- Ga1 O5 Sr1 Te1 in C2/c, No. 15: r²SCAN density 5.36 g/cm³
- Cl6 K2 Nb1 in P4/mnc, No. 128: r²SCAN+rVV10 density 2.69 g/cm³
- ZrSnO4 in I41/a: r²SCAN (remark: elastically unstable) density 6.62 g/cm³
- Bi1 O6 Ti1 W1 in C2, No. 5: r²SCAN+U density 7.63 g/cm³